Computed values

We ran GGA-PBE on Ti3InO6 in R3 and found that its net magnetic moment μ is 0.30 μB/atom. When orthorhombic ZnSiN2 in Pna21 is calculated with MS2, the calculated direct band gap is 3.785 eV. When In4AlAs3PSb in P1 is calculated with PBEsol+D3, the me* is 0.03 m_0. When CsAgO in I4/mmm is calculated with MACE-MPA-0 (machine-learned potential), the formation energy from the elements is -0.87 eV atom⁻¹. When the (110) surface of B2 NiAl in Pm-3m (6.1 Å film) is calculated with GGA-PBE, the nearest-neighbor distance averaged over all atoms is 2.463 Å, the slab thickness between the outermost nuclei is 4.246 Å and the closest atom–atom distance is 2.417 Å. We ran rev-vdW-DF2 on a 2D form of indium(I) bromide (InBr) in Cmcm (3 layers) and found that its mh* (harmonic average over directions) is 0.240 m_0. When Ga6As5Sb in R3 is calculated with PBE+D3(BJ), the calculated electronic gap between occupied and empty levels is 0.140 eV. We ran DFT-LDA on a (010)-oriented surface of PbSiGe2 in Cm (6.3 Å film) and found that its density of states N(E) averaged over approximately EF ± 0.2 eV is 0.334 states/eV per atom. We ran DFT-LDA on a (010)-oriented surface of Si2P2O in Cmc21 (9.5 Å film) and found that its ionization potential (IP) is 5.22 eV. We ran GGA-PBEsol on a (11-20)-oriented surface of RhCo in P-6m2 (5.2 Å film) and found that its density of states N(E) averaged over approximately EF ± 0.2 eV is 1.452 states/eV per atom, its spin polarization ratio near the Fermi energy is -35.42 % and its maximum spin magnetic moment on a single atom is 2.012 μB. When MgCdZn2SeTe3 in Pm is calculated with GGA-PBE, the mh* (harmonic average over directions) is 0.494 m_0, the G_VRH is 17.31 GPa, the VRH-averaged elastic modulus E is 45.54 GPa, the ω_max(Γ) of the simulation cell is 275.7 cm⁻¹ and the formation energy referenced to the Pmm2 phases of Cd2Zn2SeTe3 and Mg2Zn2SeTe3 is 0.408 meV/atom. We ran GGA-PBE on F_O (next to 3 Mg and 1 Zn) in MgZnO2 in R3m (under +3% of biaxial strain in the (0001) plane ({111} on the underlying cubic axes), 25% F) and found that its lattice parameter along the a axis is 3.369 Å, its c-axis length is 17.01 Å, its average nearest-neighbor distance at the 4-coordinate dopant site is 2.243 Å and its change in average atomic volume is 9.092 %. When HfZr7C3N5 in Cm is calculated with r2SCAN+rVV10, the density of states N(E) averaged over approximately EF ± 0.4 eV is 0.256 states/eV per atom. We ran GGA-PBEsol on a (110)-oriented surface of Sc2GaAlN4 in P4/mmm (6.5 Å film) and found that its ionization potential (IP) is 3.84 eV. When a (010)-oriented surface of BaNCSCl in P21/m (4.6 Å film) is calculated with PBEsol+D3 (remark: doubtful: it includes the strain energy of another functional's geometry), the specific surface energy is 0.29 J/m^2. When Sb_Te in wurtzite magnesium telluride (1 in 18) is calculated with r²SCAN, the lattice parameter along the a axis is 4.562 Å, the c-axis length is 7.505 Å, the average nearest-neighbor distance at the 4-coordinate dopant site is 2.820 Å and the change in average atomic volume is 0.250 %.